Simulation summary

Fm3̄m Na₂S(110)/Pm3̄m LaAlO₃(110) heterojunction / r2SCAN+rVV10 with HSE06 band edges / barrier height for holes going from the film to the substrate: 1.35 eV / barrier height for electrons going from the substrate to the film: 0.06 eV
Im3̄m Mo(110) on a Fm3̄m HfO₂(111) substrate / r2SCAN+rVV10 with HSE06 band edges (remark: this method failed a lab check: a barrier's change between two metals on one substrate) / ΦBn: 1.45 eV / ΦBp: 3.98 eV
I4̄2d CuGaS₂(101) covered by P3̄m1 ZrS₂(0001) / r2SCAN+rVV10 / work per unit area to separate the interface into two free surfaces: 0.31 J/m^2 / shortest nearest-neighbor distance across the interface: 2.26 Å / dipole-induced potential shift at the interface: 0.19 eV
Nb₅Si₃/Ge(100) metal-semiconductor junction / r2SCAN with HSE06 band edges / ΦBn: 0.55 eV / ΦBp: 0.10 eV
C2/c SnNb₂O₆(100) covered by Pmmn Cu₃Sn(100) / r2SCAN+rVV10 (remark: this method failed a lab check: work of separation) / work per unit area to separate the interface into two free surfaces: 0.76 J/m^2
NiSi on GaP(110) / r2SCAN with HSE06 band edges (remark: this method failed a lab check: a barrier's change between two contacts on one III–V crystal; this method failed a lab check: a barrier's change between two nitrides or other such compounds on Si or Ge) / ΦBn: 1.19 eV / ΦBp: 1.04 eV
P4̄m2 AlInP₂(112) [zincblende (110)] covered by F4̄3m SiGe(110), coincidence cell 2 / r2SCAN+rVV10 / reversible work per unit area to separate the interface into two free surfaces: 2.38 J/m^2 / distance between the closest film and substrate atoms: 2.28 Å / dipole-induced energy shift at the interface: 0.33 eV
largely disordered NiZr gate electrode on a-ZrO₂, interfacial oxygen 7 nm⁻² / DFT (r2SCAN) (remark: a learned potential made the glass) / Φm of the separated electrode: 3.992 eV
Fd3̄m ZnAl₂O₄(111)/Pmc2₁ ScAlN₂(100) [wurtzite (11-20)] heterojunction / r2SCAN+rVV10 with HSE06 band edges / barrier height for holes going from the film to the substrate: -2.44 eV / barrier height for electrons going from the substrate to the film: -0.61 eV
NbB₂/Ge(100) metal-semiconductor junction / DFT (r2SCAN) / areal energy density of the interface: 1.53 J/m^2
Fm3̄m TbN(100) covered by Fm3̄m Ir₂P(100) / r2SCAN+rVV10 (remark: this method failed a lab check: work of separation) / work per unit area to separate the interface into two free surfaces: 2.57 J/m^2
Pm3̄m NiAl(110) covered by F4̄3m BN(110) / r2SCAN+rVV10 (remark: an idealized interface; this method failed its lab check) / inverse interfacial capacitance density in the optical limit: -1.6 m²/F / EOT adder in the frozen-ion approximation: -0.5 Å
Pca21 ZrO2(100) on R-3c Ga2O3(01-12) / r2SCAN+rVV10 / work per unit area to separate the interface into two free surfaces: 2.44 J/m^2 / shortest nearest-neighbor distance across the interface: 1.92 Å / dipole-induced potential shift at the interface: -0.03 eV
Fm-3m Al(100) on Pnma FeB(210) / r2SCAN+rVV10 / work per unit area to separate the interface into two free surfaces: 2.98 J/m^2 / shortest nearest-neighbor distance across the interface: 2.13 Å / CPD: -0.73 eV
Fm3̄m Cu(111) covered by Fm3̄m TaN(100) / r2SCAN+rVV10 / work per unit area to separate the interface into two free surfaces: 2.27 J/m^2 / shortest nearest-neighbor distance across the interface: 2.56 Å / CPD: -1.81 eV
I4̄2d AgInTe₂(110)/P6₃/mmc MoTe₂(0001) heterojunction / r2SCAN+rVV10 with HSE06 band edges / barrier height for holes going from the film to the substrate: -0.11 eV / barrier height for electrons going from the substrate to the film: -0.52 eV